First-principles data

CsRbAgP [P2_1/m] | r2SCAN+rVV10 | mean Bader basin volume (Cs): 36.5 Å³ | mean Bader basin volume (Rb): 28.3 Å³ | mean Bader basin volume (Ag): 27.9 Å³ | mean Bader basin volume (P): 35.6 Å³
RhCu8Zn6 [R-3] | r²SCAN | mean Bader basin volume (Rh): 16.4 Å³ | mean Bader basin volume (Cu): 12.7 Å³ | mean Bader basin volume (Zn): 12.6 Å³
Ag3V4O12 [P1] | r²SCAN | mean Bader basin volume (Ag): 17.7 Å³ | mean Bader basin volume (V): 6.6 Å³ | mean Bader basin volume (O): 13.3 Å³
K2CdGeTe4 [I-42m] | r2SCAN+rVV10 | mean Bader basin volume (K): 21.4 Å³ | mean Bader basin volume (Cd): 22.8 Å³ | mean Bader basin volume (Ge): 19.6 Å³ | mean Bader basin volume (Te): 44.1 Å³